Computed values

HSE06 on r2SCAN geometries run on non-crystalline Ga-Zn oxide of metal composition Ga:Zn = 1:5, Zn atom (bonded to 5 O at 1.97 to 2.38 Å), defect-free, melt-quenched sample 2 (remark: such values missed their lab check; a learned potential made the glass) finished: nuclear quadrupole coupling constant C_Q of ⁶⁷Zn = -13.5 MHz
LAK on r2SCAN geometries run on amorphous InGaZnO4 cooled from the melt at 270 K/ps, Zn atom (bonded to 4 O; 3.91 Å from the defect) at interstitial H (charge -1; as a hydroxyl; nearest metals Ga at 2.3 Å, Ga at 2.3 Å, Zn at 2.4 Å, Zn at 2.5 Å and In at 3.2 Å) (remark: such values missed their lab check; a learned potential made the glass; metals trap two of the electrons, and in HSE06 such forms are almost never as stable as charge +1; includes a lasting rearrangement of the glass) finished: nuclear quadrupole coupling constant C_Q of ⁶⁷Zn = -30.4 MHz
LAK on r2SCAN geometries run on amorphous InGaZnO_x (In/Ga/Zn molar ratio 5/1/3), Zn atom (bonded to 4 O; 3.87 Å from the defect) at an O vacancy holding two H (charge +2; as one H on metal and a hydroxyl; the missing O was bonded to 2 In and 1 Zn; nearest metals In at 2.0 Å, In at 2.1 Å, Zn at 2.3 Å, In at 3.2 Å and Zn at 3.3 Å) (remark: such values missed their lab check; a learned potential made the glass) finished: nuclear quadrupole coupling constant C_Q of ⁶⁷Zn = -30.5 MHz
LAK on r2SCAN geometries run on amorphous InGaZnO_x (In/Ga/Zn molar ratio 2/2/1), Zn atom (bonded to 4 O; 3.16 Å from the defect) at interstitial H (charge -1; as H on metal; nearest metals In at 1.8 Å, In at 2.0 Å, Ga at 2.8 Å, In at 3.1 Å and Zn at 3.2 Å) (remark: such values missed their lab check; a learned potential made the glass; usually not the lowest form at this charge) finished: nuclear quadrupole coupling constant C_Q of ⁶⁷Zn = 29.6 MHz
HSE06 on r2SCAN geometries run on amorphous InGaZnO_x (In/Ga/Zn molar ratio 3/1/2), Zn atom (bonded to 3 O and 1 H; to 4 O without the defect; 1.72 Å from the defect) at an O vacancy holding one H (charge +1; as H on metal; the missing O was bonded to 1 In, 1 Ga and 2 Zn; nearest metals Zn at 2.0 Å, Zn at 2.0 Å, In at 2.5 Å, Ga at 2.9 Å and Ga at 3.2 Å) (remark: such values missed their lab check; a learned potential made the glass) finished: nuclear quadrupole coupling constant C_Q of ⁶⁷Zn = -18.3 MHz
LAK on r2SCAN geometries run on non-crystalline In-Zn oxide of metal composition In:Zn = 1:5, Zn atom (bonded to 4 O; 2.75 Å from the defect) at interstitial H (charge -1; as H on metal; nearest metals Zn at 1.6 Å, Zn at 1.7 Å, Zn at 2.7 Å, Zn at 2.8 Å and In at 2.8 Å) (remark: such values missed their lab check; a learned potential made the glass; usually not the lowest form at this charge) finished: nuclear quadrupole coupling constant C_Q of ⁶⁷Zn = 21.4 MHz
HSE06 on r2SCAN geometries run on amorphous InGaZnO_x (In/Ga/Zn molar ratio 1/3/6), Zn atom (bonded to 4 O; 3.28 Å from the defect) at interstitial H (charge -1; as H on metal; nearest metals Ga at 1.6 Å, Zn at 2.0 Å, Zn at 2.1 Å, Zn at 3.2 Å and Zn at 3.3 Å) (remark: such values missed their lab check; a learned potential made the glass; usually not the lowest form at this charge) finished: nuclear quadrupole coupling constant C_Q of ⁶⁷Zn = 18.9 MHz
LAK on r2SCAN geometries run on amorphous InGaZnO_x (In/Ga/Zn molar ratio 1/1/4), Zn atom (bonded to 4 O at 1.93 to 2.12 Å), defect-free, melt-quenched sample 2 (remark: such values missed their lab check; a learned potential made the glass; the sign means little, as η is near 1) finished: nuclear quadrupole coupling constant C_Q of ⁶⁷Zn = 19.6 MHz
LAK on r2SCAN geometries run on non-crystalline In-Zn oxide of metal composition In:Zn = 1:1, Zn atom (neighbours O at 1.82, 1.85 and 1.91 Å; nearest metal Zn at 2.94 Å; 3.29 Å from the defect) at an O vacancy (charge +2; the missing O was bonded to 3 In and 1 Zn; nearest metals Zn at 2.1 Å, In at 2.4 Å, In at 2.6 Å, In at 2.7 Å and Zn at 2.8 Å) (remark: such values missed their lab check; a learned potential made the glass) finished: nuclear quadrupole coupling constant C_Q of ⁶⁷Zn = 55.6 MHz, η_Q = 0.46
r²SCAN run on amorphous In-Zn oxide (In:Zn = 1:3), Zn atom (bonded to 4 O; 2.99 Å from the defect) at an O vacancy (charge +2; the missing O was bonded to 2 In and 2 Zn; nearest metals Zn at 1.8 Å, Zn at 2.4 Å, In at 2.6 Å, Zn at 2.6 Å and In at 2.7 Å) (remark: such values missed their lab check; a learned potential made the glass) finished: nuclear quadrupole coupling constant C_Q of ⁶⁷Zn = 18.6 MHz, η_Q = 0.71
LAK on r2SCAN geometries run on amorphous InGaZnO_x (In/Ga/Zn molar ratio 4/1/1), Zn atom (bonded to 5 O at 1.97 to 2.28 Å), defect-free, melt-quenched sample 3 (remark: such values missed their lab check; a learned potential made the glass) finished: nuclear quadrupole coupling constant C_Q of ⁶⁷Zn = 32.9 MHz
r²SCAN run on amorphous InGaZnO_x (In/Ga/Zn molar ratio 3/1/1), Zn atom (bonded to 4 O; 3.48 Å from the defect) at an O vacancy holding one H (charge +1; as H on metal; the missing O was bonded to 1 In and 3 Zn; nearest metals In at 2.0 Å, Zn at 2.1 Å, Zn at 2.2 Å, Zn at 2.7 Å and Zn at 3.2 Å) (remark: such values missed their lab check; a learned potential made the glass) finished: nuclear quadrupole coupling constant C_Q of ⁶⁷Zn = 41.9 MHz, η_Q = 0.30
LAK on r2SCAN geometries run on non-crystalline Ga-Zn oxide of metal composition Ga:Zn = 1:2, Zn atom (bonded to 4 O at 1.94 to 2.00 Å), defect-free, melt-quenched sample 1 (remark: such values missed their lab check; a learned potential made the glass) finished: nuclear quadrupole coupling constant C_Q of ⁶⁷Zn = 16.7 MHz
r²SCAN run on non-crystalline Ga-Zn oxide of metal composition Ga:Zn = 2:1, Zn atom (neighbours O at 1.91, 1.93, 2.06 and 2.11 Å; nearest metal Zn at 2.74 Å; 3.86 Å from the defect) at an O vacancy (charge +2; the missing O was bonded to 1 Ga and 2 Zn; nearest metals Ga at 1.9 Å, Zn at 2.9 Å, Ga at 2.9 Å, Zn at 3.0 Å and Zn at 3.1 Å) (remark: such values missed their lab check; a learned potential made the glass) finished: nuclear quadrupole coupling constant C_Q of ⁶⁷Zn = -24.3 MHz, η_Q = 0.41
r²SCAN run on amorphous InGaZnO_x (In/Ga/Zn molar ratio 1/1/2), Zn atom (bonded to 4 O; 2.31 Å from the defect) at an O vacancy holding two H (charge +2; as one H on metal and a hydroxyl; the missing O was bonded to 3 In and 1 Zn; nearest metals Zn at 1.9 Å, In at 2.0 Å, In at 2.3 Å, In at 2.9 Å and Zn at 3.7 Å) (remark: such values missed their lab check; a learned potential made the glass) finished: nuclear quadrupole coupling constant C_Q of ⁶⁷Zn = -16.4 MHz, η_Q = 0.51
r2SCAN with semicore states run on non-crystalline In-Zn oxide of metal composition In:Zn = 2:1, Zn atom (bonded to 4 O at 1.91 to 2.05 Å), defect-free, melt-quenched sample 1 (remark: such values missed their lab check; a learned potential made the glass) finished: nuclear quadrupole coupling constant C_Q of ⁶⁷Zn = 19.6 MHz
r²SCAN run on amorphous In-Ga-Zn oxide (In:Ga:Zn = 2:1:2), Zn atom (bonded to 5 O; 3.87 Å from the defect) at interstitial H (charge +1; as a hydroxyl; nearest metals Ga at 2.4 Å, In at 2.4 Å, In at 2.7 Å, Zn at 2.8 Å and Zn at 3.0 Å) (remark: such values missed their lab check; a learned potential made the glass) finished: nuclear quadrupole coupling constant C_Q of ⁶⁷Zn = -7.3 MHz, η_Q = 0.35
r²SCAN run on amorphous InGaZnO_x (In/Ga/Zn molar ratio 4/2/3), Zn atom (bonded to 4 O at 1.93 to 1.99 Å), defect-free, melt-quenched sample 6 (remark: such values missed their lab check; a learned potential made the glass; the sign means little, as η is near 1) finished: nuclear quadrupole coupling constant C_Q of ⁶⁷Zn = -6.1 MHz, η_Q = 0.96
LAK on r2SCAN geometries run on amorphous InGaZnO_x (In/Ga/Zn molar ratio 2/1/3), Zn atom (bonded to 4 O; 3.41 Å from the defect) at an O vacancy holding one H (charge -1; as H on metal; the missing O was bonded to 2 In and 1 Zn; nearest metals Zn at 1.8 Å, In at 2.1 Å, In at 2.3 Å, In at 3.3 Å and In at 3.4 Å) (remark: such values missed their lab check; a learned potential made the glass; metals trap two of the electrons, and in HSE06 such forms are almost never as stable as charge +1; includes a lasting rearrangement of the glass) finished: nuclear quadrupole coupling constant C_Q of ⁶⁷Zn = 21.2 MHz
LAK on r2SCAN geometries run on amorphous In-Ga-Zn oxide (In:Ga:Zn = 2:3:1), Zn atom (bonded to 5 O; 3.02 Å from the defect) at an O vacancy holding one H (charge +1; as H on metal; the missing O was bonded to 1 In, 2 Ga and 1 Zn; nearest metals Ga at 2.0 Å, Ga at 2.2 Å, Zn at 2.2 Å, In at 2.6 Å and Ga at 2.9 Å) (remark: such values missed their lab check; a learned potential made the glass; includes a lasting rearrangement of the glass) finished: nuclear quadrupole coupling constant C_Q of ⁶⁷Zn = 21.5 MHz
HSE06 on r2SCAN geometries run on non-crystalline In-Zn oxide of metal composition In:Zn = 1:2, Zn atom (bonded to 4 O at 1.92 to 2.05 Å), defect-free, melt-quenched sample 1 (remark: such values missed their lab check; a learned potential made the glass) finished: nuclear quadrupole coupling constant C_Q of ⁶⁷Zn = 20.0 MHz
LAK on r2SCAN geometries run on amorphous InGaZnO_x (In/Ga/Zn molar ratio 5/1/6), Zn atom (bonded to 4 O at 1.93 to 2.10 Å), defect-free, melt-quenched sample 4 (remark: such values missed their lab check; a learned potential made the glass) finished: nuclear quadrupole coupling constant C_Q of ⁶⁷Zn = 19.2 MHz